compound, space group, case, functional, calculated band-gap energy [eV]
AlB₂N₂P, I4̄m2, "+3% uniaxial deformation along [001], cell otherwise fixed", MS2, 1.66
YRhPtPd, Pmmm, fixed ScRhPtPd cell, HSE06, 0.00
MgLaSn, P63/mmc, -, PBEsol, 0.00
Y₂ScInN₄, Pmmm, under 10 GPa, LDA, 0.60